EuMgNi₂Ge₂ (P3̄m1)
functional: r²SCAN
volume: 17.4 Å³ per atom

Fe₇O₈ (P1̄)
functional: r2SCAN+U
electrons per atom (filled shells, Fe 3d): 6.0
band centre from the valence band top (filled shells, Fe 3d): -4.52 eV
electrons per atom (filled shells, O 2p): 5.2
band centre from the valence band top (filled shells, O 2p): -4.31 eV

Na₃Mn₂Cl₈ (C2/m)
functional: r2SCAN+U+rVV10
resistivity times mean free path along worst axis: 112 ×10⁻¹⁶ Ω m²
spin polarisation of current: 100 %

PaP₂O₆F₂ (P3̄m1)
functional: r2SCAN+rVV10
magnetisation: 0.077 T

Ba₄TiSn₃Si₁₂O₃₆ (P312)
functional: HSE06
calculated band gap with spin-orbit coupling: 5.30 eV

RbMnThS₃ (Cmcm)
functional: r2SCAN+rVV10
field gradient Vzz (Rb): 1.26 ×10²¹ V/m²
field gradient's asymmetry (Rb): 0.64
quadrupole coupling size (Rb): 4.08 MHz
highest NQR line (Rb): 2.17 MHz
field gradient Vzz (Mn): -5.46 ×10²¹ V/m²
field gradient's asymmetry (Mn): 0.94

Fr₂CdS₂ (Ibam)
functional: HSE06
calculated least direct gap: 2.97 eV
calculated band gap with spin-orbit coupling: 2.85 eV
calculated least direct gap with spin-orbit coupling: 2.91 eV

LaCe3Ti4O12 (Pm)
functional: r2SCAN+U
nearest neighbours (Ti–O): 2.03 Å
nearest neighbours (Ce–O): 2.37 Å
nearest neighbours (La–O): 2.40 Å